According to HSE06, the (010) surface of monoclinic Cd3SeTe2 (Cc) (20.2-Å-thick slab) has an electron affinity of 4.11 eV.